DFT results

compound, system, functional, remark, initial-state O 1s binding-energy shift (relative to its element's mean in the defect-free film) [eV], initial-state O 1s binding-energy shift (relative to the same atom without the defect) [eV]
amorphous ternary oxide containing indium and gallium in a mole ratio of 1 to 5, "O atom (bonded to 1 In and 2 Ga; 2.26 Å from the defect) at interstitial H (charge -1; as a hydroxyl; nearest metals Ga at 2.6 Å, Ga at 2.7 Å, Ga at 2.8 Å, Ga at 2.9 Å and Ga at 3.0 Å)", r²SCAN, "not checked against measurements; a learned potential made the glass; metals trap two of the electrons, and in HSE06 such forms are almost never as stable as charge +1; includes a lasting rearrangement of the glass; without the cell's charged background, about 0.2 eV higher per unit of positive charge; with the core hole its sign may differ", 0.21, 0.05
amorphous ternary oxide containing gallium and zinc in a mole ratio of 5 to 1, "O atom (bonded to 3 Ga; to 3 Ga and 1 Zn without the defect; 2.87 Å from the defect) at an O vacancy holding two H (charge 0; as two H on metals; the missing O was bonded to 3 Ga; nearest metals Ga at 1.7 Å, Ga at 1.9 Å, Ga at 2.1 Å, Zn at 2.9 Å and Ga at 3.0 Å)", r²SCAN, not checked against measurements; a learned potential made the glass; with the core hole its sign may differ, 0.69, -0.05
amorphous ternary oxide containing indium and zinc in a mole ratio of 2 to 1, "O atom (bonded to 3 In and 1 Zn; 2.90 Å from the defect) at an O vacancy holding one H (charge -1; as H on metal; the missing O was bonded to 3 In and 1 Zn; nearest metals In at 1.9 Å, In at 2.1 Å, In at 2.6 Å, Zn at 2.7 Å and In at 2.9 Å)", r²SCAN, "not checked against measurements; a learned potential made the glass; it may ionize in a larger cell; metals trap two of the electrons, and in HSE06 such forms are almost never as stable as charge +1; without the cell's charged background, about 0.2 eV higher per unit of positive charge; with the core hole its sign may differ", -0.03, -0.22
amorphous ternary oxide containing gallium and zinc in a mole ratio of 2 to 1, "O atom (bonded to 2 Ga and 1 Zn; 2.71 Å from the defect) at an O vacancy holding one H (charge -1; as H on metal; the missing O was bonded to 3 Ga; nearest metals Ga at 1.5 Å, Ga at 2.0 Å, Zn at 2.7 Å, Ga at 2.8 Å and Zn at 3.4 Å)", r²SCAN, "not checked against measurements; a learned potential made the glass; metals trap two of the electrons; without the cell's charged background, about 0.2 eV higher per unit of positive charge; with the core hole its sign may differ", -0.59, -0.02
amorphous ternary oxide containing gallium and zinc in a mole ratio of 1 to 1, "O atom (bonded to 1 Ga and 2 Zn; 3.71 Å from the defect) at interstitial H (charge +1; as a hydroxyl; nearest metals Zn at 2.3 Å, Zn at 2.3 Å, Ga at 2.4 Å, Zn at 2.5 Å and Ga at 3.0 Å)", r²SCAN, "not checked against measurements; a learned potential made the glass; without the cell's charged background, about 0.2 eV higher per unit of positive charge; with the core hole its sign may differ", -0.07, 0.08
amorphous In2O3, "O atom (bonded to 3 In; 3.63 Å from the defect) at interstitial H (charge +1; as a hydroxyl; nearest metals In at 2.6 Å, In at 2.7 Å, In at 2.8 Å, In at 2.9 Å and In at 2.9 Å)", r²SCAN, "not checked against measurements; a learned potential made the glass; without the cell's charged background, about 0.2 eV higher per unit of positive charge; with the core hole its sign may differ", -0.13, 0.28
amorphous indium gallium zinc oxide with an atomic ratio of In:Ga:Zn = 1:3:6, "O atom (bonded to 1 Ga and 2 Zn; 2.94 Å from the defect) at an O vacancy (charge 0; the missing O was bonded to 2 Ga and 1 Zn; nearest metals Ga at 1.0 Å, Ga at 2.0 Å, Zn at 2.4 Å, Zn at 3.1 Å and Zn at 3.6 Å)", r²SCAN, not checked against measurements; a learned potential made the glass; with the core hole its sign may differ, -0.34, -0.20
amorphous Ga-Zn oxide (Ga:Zn = 1:2), "O atom (bonded to 2 Ga and 1 Zn; 2.85 Å from the defect) at an O vacancy (charge +2; the missing O was bonded to 1 Ga and 2 Zn; nearest metals Zn at 2.3 Å, Zn at 2.6 Å, Ga at 2.9 Å, Zn at 3.1 Å and Zn at 3.1 Å)", r²SCAN, "not checked against measurements; a learned potential made the glass; without the cell's charged background, about 0.2 eV higher per unit of positive charge; with the core hole its sign may differ", 0.27, 0.09